DFT results

At the r²SCAN+rVV10 level, one NH₃ molecule on an unsupported monolayer of h-BN perforated by an 16-atom pore with the four-ring pyrene geometry and 10 singly H-capped rim atoms (the relaxed defect's two sides differ, and one is called the upper, in its physisorption well on the way out below) shows a longest N–H bond in the molecule of 1.017 Å, a maximum atomic displacement in the sheet of 0.40 Å and a M_tot (spin) of 0.00 μB.